rhombohedral LaYAl2O6 [R32], -1.6% biaxial strain in the (0001) plane by PBE → m_h* (harmonic average over directions) 1.661 mₑ, energy relative to the unstrained structure 8.219 meV/atom, avg. in-plane stress (+ = tension) -7.496 GPa
Li3BiSe3 [R3c] by PET-MAD-S 1.6+D3(BJ) (machine-learned potential) → lowest Γ-point phonon frequency excluding acoustic modes (imaginary reported as negative) 49.36 cm-1
tetragonal Ba2ZrSnO6 [P4/mmm], +2.4% biaxial strain in the (001) plane by rigid-ion Morse (force field) → volume per atom 14.9 Å^3/atom
HfSnS4, sheet by PBEsol+SOC → ionisation energy 6.47 eV